Q: What does RPBE//rev-vdW-DF2 give for the splitting of Al(C2H5)Cl* into AlCl* and C2H5* on the RuAl(100) surface with aluminum as the outermost layer?
A: The activation barrier from the adsorbed reactant is 0.78 eV.

Task: estimate the RPBE//rev-vdW-DF2 result for CH2N* → HCN* + H* on the N-terminated ε-TaN(10-11) surface.
Answer: activation barrier from the adsorbed reactant 0.64 eV

Task: estimate the r2SCAN+rVV10//rev-vdW-DF2 result for the surface reaction AlH(N(CH3)3)(ads) → AlH(ads) + N(CH3)3(ads) on Al3Ta(110) with Al termination (remark: the same calculation in rev-vdW-DF2 missed its lab check).
Answer: activation barrier from the adsorbed reactant 0.84 eV

Task: estimate the rev-vdW-DF2 result for Ir–Cl bond cleavage in adsorbed IrCl on Ir(111), leaving Ir* and Cl* (remark: this method missed its lab check).
Answer: activation barrier from the adsorbed reactant 1.10 eV

Q: What does rev-vdW-DF2 give for N2H4* → 2 NH2* on F-precovered Mo(110) (10.7 F/nm²) (supercell area of 1.12 nm²) (remark: this method missed its lab check on clean surfaces' barriers; the layer has a lower arrangement that the search missed)?
A: The activation barrier from the adsorbed reactant is 0.70 eV, the reverse activation barrier from the separately adsorbed products is 2.74 eV and the energy of the transition state less that on the clean surface, both relative to the gas is -0.03 eV.

Task: estimate the rev-vdW-DF2 result for the bond scission of adsorbed SiH2 that gives SiH* and H* on ruthenium (10-15) (remark: this method missed its lab check).
Answer: activation barrier from the adsorbed reactant 0.06 eV

Task: estimate the r2SCAN+rVV10//rev-vdW-DF2 result for the reaction (MeCp)* → cyclo[C(CH2)CHCHCHCH]* + H* on Rh(211) (remark: the same calculation in rev-vdW-DF2 missed its lab check; the slab's lower magnetic state isn't used).
Answer: activation barrier from the adsorbed reactant 0.33 eV

Q: What does RPBE//rev-vdW-DF2 give for SiHF3(ads) → SiF3(ads) + H(ads) on Si-terminated RhSi(011) (MnP type, axes b < a < c) (remark: the saddle is mainly another motion than the bond's breaking; the reactant is unbound in this method, so this means little)?
A: The activation barrier from the adsorbed reactant is 0.19 eV.

Task: estimate the optB88-vdW//rev-vdW-DF2 result for dissociation of adsorbed SiHF3 into SiF3* and H* on Si-terminated t-WSi2(112) (tetragonal) (remark: the same calculation in rev-vdW-DF2 missed its lab check).
Answer: activation barrier from the adsorbed reactant 0.64 eV and energy of the transition state relative to the gas-phase reactant 0.35 eV

Q: What does rev-vdW-DF2 give for the reaction cyclo[CH(Si)CHCHCHCH]* → (Cp)* + Si* on Si-terminated IrSi(011) (axes b < a < c) (remark: this method missed its lab check)?
A: The activation barrier from the adsorbed reactant is 0.47 eV.

Q: What does RPBE//rev-vdW-DF2 give for the reaction NiCl* → Ni* + Cl* on Al/Ni-terminated NiAl(110) precovered with 6.4 CH per nm² (supercell area of 0.94 nm²) (remark: the surface itself rearranges; the layer rearranges into a lower form than its reference; the layer has a lower arrangement that the search missed; counts from the reactant's rearranged layer)?
A: The activation barrier from the adsorbed reactant is 0.31 eV.

Q: What does RPBE//rev-vdW-DF2 give for the surface reaction SiH3I(a) → SiH2I(a) + H(a) on the Si termination of TiSi(210) (unit cell axes b < c < a) (remark: it probably has a faster way to split)?
A: The activation barrier from the adsorbed reactant is 0.18 eV and the energy of the transition state relative to the gas-phase reactant is -0.58 eV.

Task: estimate the r2SCAN+rVV10//rev-vdW-DF2 result for the reaction Ni(CH2CHCH)(Cp)* → Ni(Cp)* + CH2CHCH* on Ni/Si-terminated NiSi(111) (remark: the same calculation in rev-vdW-DF2 missed its lab check).
Answer: activation barrier from the adsorbed reactant 0.52 eV

Task: estimate the rev-vdW-DF2 result for CH2OH(ads) → CH2(ads) + OH(ads) on Si-terminated t-MoSi2(112) (remark: this method missed its lab check).
Answer: activation barrier from the adsorbed reactant 0.88 eV

Task: estimate the RPBE//rev-vdW-DF2 result for the elementary step CH3NCH* → CH3N* + CH* over the Si termination of C49-TiSi2(021) indexed with a < c < b.
Answer: activation barrier from the adsorbed reactant 0.91 eV

Q: What does rev-vdW-DF2 give for the bond scission of adsorbed Al(CH3)F that gives Al(CH3)* and F* on tungsten (110) (remark: this method missed its lab check)?
A: The activation barrier from the adsorbed reactant is 0.44 eV.